DFT results

DFT (r2SCAN) run on ordered Ba0.25Sr0.75Zn (P4/mmm) finished: absorption cross section per unit volume of a small sphere in water from 400 to 700 nm = 38 μm²/μm³, absorption cross section per unit volume of a small sphere in water from 700 to 1350 nm = 7.0 μm²/μm³